First-principles data

We ran r²SCANh on GaTa$_3$O$_9$ (Pmc2$_1$, No. 26) and found that its formation energy per atom is -2.82 eV atom⁻¹.
We ran r²SCAN+U on YCr2AsO8 (Cm) and found that its formation energy per atom is -2.10 eV atom⁻¹.
We ran DFT-r2SCAN on CuRuO4 (P2/c) and found that its formation energy per atom is -0.87 eV atom⁻¹.
When Ni3InH (Pm-3m) is calculated with DFT-r2SCAN, the formation energy per atom is -0.14 eV atom⁻¹.
When Rb$_2$PtO$_2$ (Immm, No. 71) is calculated with DFT-r2SCAN, the formation energy per atom is -1.15 eV atom⁻¹.
We ran r²SCAN+U on FePO4 (Cmcm) and found that its formation energy per atom is -2.19 eV atom⁻¹. As measured, FePO4 (phase not stated) has a formation enthalpy of -1297.5 kJ/mol (298 K).
When CuMg$_2$GaTe$_4$ (I-42m, No. 121) is calculated with DFT-r2SCAN, the formation energy per atom is -0.67 eV atom⁻¹.
When Ti3Cu2 (P4/nmm) is calculated with DFT-r2SCAN, the formation energy per atom is -0.11 eV atom⁻¹.